Simulation summary

Formula & Functional & Valence band discontinuity ΔE_v (positive if higher in AlInP2) [eV] & Conduction band discontinuity ΔE_c (positive if higher in AlInP2) [eV] \\
\hline
tetragonal AlInP2(112) [zincblende (110)]/cubic YNiSb(110) interface & r²SCAN+rVV10 with HSE06 band edges & -0.91 & 0.88 \\